Computed values

SCAN run on Pb2SnO6 in C2/m, #12 (remark: doubtful: it includes the strain energy of another functional's geometry) finished: E_mix (ref. PbO2 and SnO2, both C2/m) = 3.274 meV atom⁻¹